Calculated properties

Task: estimate the BEEF-vdW result for Ru4HgCdP2 in Amm2 (1 + 1 superlattice) (remark: doubtful: it includes the strain energy of another functional's geometry).
Answer: formation energy -0.18 eV/atom

Task: estimate the HSE06 result for ScRbS2 in R3m.
Answer: mean electron effective mass 0.72 m_e

Q: What does PBEsol give for Ir2Ti in C2/m?
A: The density of states within about 0.4 eV of the Fermi level is 0.606 states/eV per atom, the shear modulus (Hill average) is 160.9 GPa, the Young's modulus (Hill average) is 407.9 GPa, the Poisson's ratio (Hill average) is 0.268, the longitudinal speed of sound in a polycrystal is 5.510 km/s and the transverse speed of sound in a polycrystal is 3.102 km/s.

Q: What does r2SCAN give for GaAlNi2Pd2Pt2 in Pmmm (1 + 1 superlattice) (remark: doubtful)?
A: The formation energy is -0.53 eV/atom.

Task: estimate the HISS result for Gd2VAsO8 in I-4m2 (1 + 1 superlattice).
Answer: mean electron effective mass 1.76 m_e

Q: What does PET-OMAD-S (machine-learned potential) give for ZnAsP in I212121?
A: The volume is 19.3 Å³/atom.

Task: estimate the HSE06 result for Cu5Ti in Cmmm.
Answer: formation energy 0.07 eV/atom

Task: estimate the PBEsol result for CoIrNiPtCu6 in Pm (1 + 1 superlattice).
Answer: density 12.38 g/cm³, mean distance to the nearest neighbour 2.523 Å, lattice constant a 4.372 Å, lattice constant b 2.599 Å, lattice constant c 10.54 Å and β of the conventional cell 96.72 °

Task: estimate the WC result for SnMg2SiN4 in Pm (2 + 2 superlattice) (remark: doubtful: it includes the strain energy of another functional's geometry).
Answer: formation energy -0.83 eV/atom

Task: estimate the TPSS result for Pd2Pt2W in C2/m (remark: doubtful: it includes the strain energy of another functional's geometry).
Answer: formation energy -0.21 eV/atom

Q: What does r2SCAN give for RhW in Pmma?
A: The formation energy is -0.14 eV/atom.

Q: What does r2SCAN give for A15 Ta3Sb?
A: The density is 15.08 g/cm³, the mean distance to the nearest neighbour is 2.713 Å, the lattice constant a is 5.270 Å and the mean distance from Sb to its 12 nearest neighbours is 2.946 Å.
In experiments on it, a = 5.259 Å (A15).